First-principles data

| Formula | System | Theory | Remark | Result |
|---|---|---|---|---|
| substitutional N on an O site with added H near the amorphous Al2O3/amorphous In3GaZn2O8 interface | 0.1 Å into the amorphous In3GaZn2O8 from interface 1 | HSE06 | one site in one model; the passivant doesn't stay bonded at the defect; includes a wider rearrangement of the stack; an unsure charge correction; its depth differs with its charge; this method missed its lab check | thermodynamic charge-state transition energy (+6/+5) measured from the valence band top of amorphous In3GaZn2O8 1.06 eV |
| O vacancy with 2 N in place of 2 O beside it near the interface of amorphous HfO2 on amorphous In3GaZn2O8 | 0.5 Å into the amorphous In3GaZn2O8 from interface 1 | TASK | one site in one model; the glass itself may hold the carrier; involves a charge at which two N have bonded as N2 or its anion; the defect moves or rebonds away from this site; the same calculation in HSE06 missed its lab check | thermodynamic charge-state transition energy (+5/-2) measured from the valence band top of amorphous In3GaZn2O8 1.47 eV |